Computed values

the aqueous cleavage of the B-O bond of BF2-OSi(OH)3 (a cluster model of borosilicate glass) by F⁻, 3 further explicit waters, etchant at 1 mol/L, associative path; DLPNO-CCSD(T)/CBS//B3LYP-D4 plus ωB97M-V/SMD solvation (remark: this method missed its lab check; the change with temperature is unreliable; the vibrations don't confirm a saddle); log10 of the reaction rate per bond in 1/s from the Eyring equation at 80 °C with 1 M etchant -1.7
migration of the S atom from a deeper site toward the Si-terminated (111) surface of NiSi<sub>2</sub>, 2.0 S nm⁻², initial state: lowest-energy site 2.58–5.16 Å deep, final state: lowest-energy site ≤ 2.58 Å deep; BEEF-vdW on rescaled rev-vdW-DF2 geometries (remark: not checked against measurements; a whole plane shifted sideways, so it may depend on the slab's size; not the effective barrier, as the route passes a lower minimum that would trap the atom); energy of the saddle point relative to the starting site, without zero-point energy 0.43 eV
zinc-blende InAs (space group F-43m), P on In's site, charge +2; r²SCAN + T-matrix (remark: not checked against measurements; the defect's scattering is probably a little low; a charged defect's resonance can depend on the cell's size; the host's gap nearly or wholly closes in this functional); ν<sub>res</sub>, lowest resonant scattering frequency of phonons, sharp or broad, from phase shifts 2.5 THz
antipolar orthorhombic (Pbca) Hf0.5Zr0.5O2 with Ge on 6.25% of the cation sites and Ce on 6.25% of the cation sites, stress-free, one quasi-random Hf14Zr14Ge2Ce2O64 cell; LDA (remark: not checked against measurements); computed E<sub>gap</sub> (counting any defect levels) 2.02 eV